Calculated properties

At the r2SCAN+rVV10 level, the etch step (*O)SiF3 + HF(g) + NH3(g) → *OH + NH3(g) + SiF4(g) (HF breaking the last Si-O back bond, with NH3 as the proton's relay; once the site has reacted with 2 HF) on a-SiO2 with F at an areal density of 4.1 × 10¹⁴ cm⁻² (at the silicon atom originally bound to fluorine at 1.56, 1.57 and 1.57 Å and to oxygen at 1.60 Å, with the 1.60 Å bond being cleaved, 1.45 nm² slab model) (remark: one patch of a glass that a learned potential made; one site of one small amorphous model; the saddle covers only a later part of the step; the surface is metastable, as it has a lower form; so low a frequency is only rough) shows a lower-bound value of the transition structure's imaginary frequency of 110 1/cm.
According to r2SCAN+rVV10, the etch step (*Ge)2(*GeH)GeBr + HF(g) → (*Ge)2GeBrF + *GeH2 (HF breaking the Ge-Ge dimer bond) on Ge(100)-(2×1), with one H on each dimer atom (1.28 nm² cell) (remark: so low a frequency is only rough) has a lower-bound value of the transition structure's imaginary frequency of 196 1/cm.